Simulation summary

PET-MAD-S 1.6 (machine-learned potential) gives cubic sodium hexafluoroplatinate (Na<sub>2</sub>PtF<sub>6</sub>) in Fm-3m a bulk modulus of 31 GPa.

DFT-PBEsol gives rhombohedral LaN<sub>2</sub>Zr in R-3m a bulk modulus of 194 GPa.

DFT-r2SCAN predicts that tetragonal platinum(II) oxide has a bulk modulus of 212 GPa.

SevenNet-l3i5 (machine-learned potential) predicts that rhombohedral Al<sub>9</sub>SrY<sub>2</sub> in R-3m has a bulk modulus of 65 GPa.

DFT-HSE06 predicts that tetragonal AgCdNaS<sub>4</sub>Si in I-4 has a bulk modulus of 49 GPa.

r2SCAN+D3(BJ) gives triclinic Ge<sub>3</sub>PtS<sub>4</sub>Se<sub>2</sub>Te<sub>2</sub> in P1 a bulk modulus of 38 GPa.

DFT-PBEsol gives tetragonal AuMgSc<sub>2</sub> in P4/mmm a bulk modulus of 72 GPa.

DFT-PBEsol predicts that trigonal AgCl<sub>6</sub>Cu in P312 has a bulk modulus of 41 GPa.

CHGNet 0.3.0 (machine-learned potential) predicts that rhombohedral CuF<sub>6</sub>Mn in R-3 (remark: not the ground state) has a bulk modulus of 35 GPa.

PET-OMAD-S (machine-learned potential) gives orthorhombic GeRh<sub>2</sub>Sb in Pmc2<sub>1</sub> a bulk modulus of 149 GPa.

DFT-PBEsol gives monoclinic Hg<sub>6</sub>S<sub>2</sub>SeTe<sub>3</sub> in Cm a bulk modulus of 47 GPa.

optPBE-vdW predicts that tetragonal PdTiZr in P4/nmm has a bulk modulus of 129 GPa.